First-principles data

According to GLLB-SC, GeO$_{6}$Si$_{2}$ in C2 (-1.5% uniaxial strain along [100]) (remark: doubtful) has a hole mass (harmonic mean over directions) of 4.631 m_e.

At the PBE0@PBE level, AlIn$_{3}$O$_{6}$ in R3 shows a calculated band gap of 4.05 eV.

At the DFT-PBEsol level, AsGa$_{2}$N in P$\bar{4}$m2 shows a lattice constant a of 3.595 Å, a lattice constant c of 5.077 Å, a density of 5.780 g/cm³, a mean distance to the nearest neighbour of 2.134 Å, a shortest distance from As to its first shell of neighbours of 2.368 Å and a longest distance from As to its first shell of neighbours of 2.368 Å.

According to DFT-PBEsol, La2YAlO6 in P3m1 has a hole mass (harmonic mean over directions) of 3.944 m_e.